DFT results

Compound  Method  Surface energy [J/m²]  Clearing potential [eV]  Distance to a phase boundary [eV]
bismuth in silicon (001) strained by −2% and exposed to antimony at Δμ = −0.29 eV  DFT (r2SCAN)  0.638  -1.02  0.73